hydroxylated anatase TiO₂(001) surface (4.7 terminal OH/nm²), surface Ti atom (bonded to 4 O, and to O of the adsorbate; 1.5 Å below the adsorbate-free surface's top heavy atom) beside reacted acetone (turned into C3H7O2 (with OH from the slab, on Ti)), coverage 0.78 per nm² by PBEsol ΔSCF on r2SCAN+rVV10 geometries (remark: the real surface's full reconstruction is left out; its calibration, in a metal, may not carry over; other products may be lower; less sure for a transition metal in a compound) → EB(Ti 2p3/2) (adsorbate-free surface E_vac = 0, calibrated to one experimental line) 462.71 eV